Calculated properties

Calculations on tetragonal In₆GaBi (P4/mmm) (-1.5% equibiaxial strain in (100)) with GGA-PBEsol yield a DOS near EF (about ±0.2 eV) of 0.483 states/eV per atom and a mean in-plane stress σ∥ (positive = tensile) of -0.641 GPa. With GGA-PBEsol, we obtain for orthorhombic Mg₅Cd (Amm2) (remark: doubtful) a DOS near EF (about ±0.2 eV) of 0.344 states/eV per atom. Calculations on tetragonal CaHgZnSi₂ (I-4m2) with mBEEF yield a DOS near EF (about ±0.2 eV) of 0.159 states/eV per atom. With r²SCAN, we obtain for cubic Ti₃Cr₅ (Im-3m) (remark: doubtful) a DOS near EF (about ±0.2 eV) of 0.903 states/eV per atom, a degree of spin polarisation around EF of -81.86 % and a maximum atom-resolved spin moment of 2.724 μ_B. With r²SCAN, we obtain for rhombohedral Nb₂NiAl₃ (R-3m) a DOS near EF (about ±0.2 eV) of 0.540 states/eV per atom, a VRH shear modulus G of 119.5 GPa, an E_Hill of 290.3 GPa, an elastic tensor component C11 of 325.5 GPa, an elastic tensor component C12 of 72.58 GPa and an elastic tensor component C13 of 99.94 GPa. Calculations on trigonal TiRu₂MoN₄ (P-3m1) (under 9 GPa pressure) with BLYP yield a DOS near EF (about ±0.2 eV) of 0.793 states/eV per atom. With r²SCAN, we obtain for γ-TiCu a DOS near EF (about ±0.2 eV) of 0.583 states/eV per atom and an avg. Fermi velocity vF of 3.896 10⁵ m/s. With DFT-LDA, we obtain for monoclinic WSn₂S₆ (C2/m) (-1% uniaxial deformation along [010]) a DOS near EF (about ±0.2 eV) of 0.543 states/eV per atom. Calculations on Mn2NiSn (P4/mmm) with HISS (remark: doubtful: it relaxed to a cell whose proportions differ from the given one's by over 8%) yield a DOS near EF (about ±0.2 eV) of 0.236 states/eV per atom, a degree of spin polarisation around EF of 4.14 % and a maximum atom-resolved spin moment of 4.487 μ_B. With GGA-PBEsol, we obtain for tetragonal MnB (I4₁/amd) a DOS near EF (about ±0.2 eV) of 0.722 states/eV per atom, a degree of spin polarisation around EF of 19.68 %, a VRH shear modulus G of 181.3 GPa, an E_Hill of 443.1 GPa, an elastic tensor component C11 of 404.2 GPa and an elastic tensor component C12 of 175.7 GPa. With GGA-PBEsol, we obtain for full-Heusler FeCo₂Ge (-3% equibiaxial strain in (110)) (remark: doubtful: the average over energy may be far from the value at the Fermi level itself, and can even change the other way) a DOS near EF (about ±0.2 eV) of 1.049 states/eV per atom. With r²SCAN, we obtain for ZrAl3-type Pd₃In (-0.5% equibiaxial strain in (001)) (remark: doubtful: the average over energy may be far from the value at the Fermi level itself, and can even change the other way) a DOS near EF (about ±0.2 eV) of 0.360 states/eV per atom. Calculations on FeIr4In3 (P4/mmm) (-2.4% biaxial strain in the (001) plane) with r²SCAN yield a DOS near EF (about ±0.2 eV) of 0.380 states/eV per atom, a degree of spin polarisation around EF of -21.21 %, a maximum atom-resolved spin moment of 3.457 μ_B, an orbital magnetic moment of the most magnetic element of 0.116 μ_B, an elastic strain energy of 11.19 meV per atom and a mean in-plane stress σ∥ (positive = tensile) of -4.796 GPa. With PBEsol+U, we obtain for delafossite PdCoO₂ (R-3m) (+1% uniaxial deformation along [0001]) a DOS near EF (about ±0.2 eV) of 0.130 states/eV per atom, an elastic strain energy of 1.639 meV per atom and a uniaxial stress σ (positive in tension) of 5.146 GPa. Calculations on tetragonal La₃Mg₄Y (P4/mmm) (using the Sr₃Mg₄Y cell parameters) with PBEsol+U yield a DOS near EF (about ±0.2 eV) of 1.224 states/eV per atom. With HSE, we obtain for monoclinic W₂Pt₄Ni₃ (C2/m) (-2.4% uniaxial deformation along [100]) a DOS near EF (about ±0.2 eV) of 0.346 states/eV per atom.